Simulation summary

magnesium cadmium zinc telluride (MgCdZn3Te5) in Imm2
functional: GGA-PBEsol
lowest zone-center optical phonon frequency (negative if imaginary): 30.22 cm-1